Crystal, Symmetry, Theory, Remark, Excess enthalpy over a mechanical mixture of Cmc21 Al₄CO₄ and Cmc21 Al₄CS₄ [meV per atom]
Al₈C₂S₇O, Cm, HSE, doubtful: the cell and its end members may not have kept one structure, 79.96